Simulation summary

Co3Pt5 (space group No. 65) / DFT-r2SCAN / cell volume per atom 14.0 Å3/atom
La2AuZn (space group No. 225) / DFT-r2SCAN / cell volume per atom 26.8 Å3/atom